Calculated properties

Pb2Pd3Ge (R-3m) | DFT (r2SCAN) | E_f: -0.25 eV per atom
AuGaSSe (P-3m1, no. 164) | PET-MAD-S 1.6 (machine-learned potential) (remark: doubtful: it includes the strain energy of another functional's geometry) | E_f: -0.16 eV per atom
cubic perovskite FeBiO3 | DFT-PBE | E_f: -1.03 eV per atom
Sr2SnTiO6 (strontium tin titanium oxide) (P4/mmm, no. 123) | DFT-PBE | E_f: -2.64 eV per atom
SnHfSSe3 (Pm, no. 6) | r2SCAN+D3(BJ) | E_f: -1.01 eV per atom
In2GaAlSe6 (Cm) | DFT-PBEsol | E_f: -0.55 eV per atom
K2S3 (Pnma) | DFT (LDA) | E_f: -0.96 eV per atom [experimental value: K2S3 (orthorhombic, Cmc21): formation enthalpy -474 kJ/mol]
ordered Hf0.5Zr0.5SiO4 (Pm, no. 6) | MACE-MPA-0 (machine-learned potential) | E_f: -3.03 eV per atom
NiV2S4 (C2/m) | PET-OMat-S (machine-learned potential) | E_f: -0.82 eV per atom
ordered Zr2Ga0.5Al0.5C (P-6m2, no. 187) | DFT-PBE | E_f: -0.75 eV per atom
InTe (indium telluride) (C2/m, no. 12) | DFT (r2SCAN) (remark: doubtful: it includes the strain energy of another functional's geometry) | E_f: -0.40 eV per atom [experimental value: InTe (I4/mcm): formation enthalpy -17.2 kcal/mol (298 K)]
intermetallic CuFe2Sn2 (Pmma, no. 51) | DFT-PBE | E_f: 0.05 eV per atom
MoHf2C3 (P63mc) | PET-OMat-S (machine-learned potential) | E_f: -0.14 eV per atom
Ca2ZrGeO6 (Amm2, no. 38) | DFT (LDA) (remark: doubtful: it includes the strain energy of another functional's geometry) | E_f: -3.08 eV per atom
intermetallic Sc2Cr9IrPt2 (Cmcm, no. 63) | DFT-PBE | E_f: -0.02 eV per atom
Eu3MnTa2O9 (europium manganese tantalum oxide) (P-3m1, no. 164) | PBE+U | E_f: -3.24 eV per atom
Ruddlesden–Popper KLaTiO4 | SCAN (remark: doubtful: it includes the strain energy of another functional's geometry) | E_f: -3.36 eV per atom
BiSbSe2Te (R3m, no. 160) | DFT (LDA) | E_f: -0.20 eV per atom
Zr2Ge2TeO (P4mm, no. 99) | MACE-MPA-0 (machine-learned potential) | E_f: -1.03 eV per atom
InGaAl2P4 (Pmm2) | DFT (r2SCAN) | E_f: -0.59 eV per atom
intermetallic MgAl (Pm-3m, no. 221) | SCAN | E_f: 0.07 eV per atom
CaNi2Si (P63/mmc) | SevenNet-l3i5 (machine-learned potential) | E_f: -0.56 eV per atom
ordered Sn0.25Ge0.5Si0.25O2 (Cmm2, no. 35) | optB86b-vdW (remark: doubtful: it includes the strain energy of another functional's geometry) | E_f: -2.04 eV per atom
Pb2ZrTiO6 (P4/mmm) | DFT-PBE (remark: doubtful: it includes the strain energy of another functional's geometry) | E_f: -2.36 eV per atom
ordered GeS0.75Se0.25 (Imm2, no. 44) | PET-MAD-S 1.6 (machine-learned potential) (remark: doubtful: it includes the strain energy of another functional's geometry) | E_f: -0.18 eV per atom
AlTaO4 (aluminum tantalum oxide) (P-1, no. 2), ordering with P-1 symmetry, 53% of pairs unlike | DFT-PBEsol (remark: doubtful: it includes the strain energy of another functional's geometry) | E_f: -2.95 eV per atom
BiSbSe3 (C2/m) | PBE+D3(BJ) | E_f: -0.29 eV per atom
In2SeS (Pm), Pm order with 61% unlike pairs | r2SCAN+rVV10 (remark: doubtful: it includes the strain energy of another functional's geometry) | E_f: -0.69 eV per atom
ZnSiN2 (P-6m2, no. 187) | DFT (LDA) | E_f: 0.08 eV per atom
Ca2SnGeF8 (P4mm) | rVV10 | E_f: -3.11 eV per atom
Mo3Si5C8 (P3m1, no. 156) | DFT (r2SCAN) | E_f: 0.10 eV per atom
GaVC2 (gallium vanadium carbide) (Cm, no. 8) | DFT (r2SCAN) (remark: doubtful: it includes the strain energy of another functional's geometry) | E_f: 0.25 eV per atom